Calculated properties

GW (G0W0 from PBEsol) gives Al2O3 (R3m) a calculated band gap of 6.38 eV. As measured, Al2O3 (phase not stated) has a band gap of 9.1 eV (single crystal, from linear temperature dependence to 0 K, VUV reflectance).

HSE06@PBE gives Sn4S2SeTe (Pm) (-0.5% biaxial strain parallel to (001)) a calculated band gap of 0.72 eV.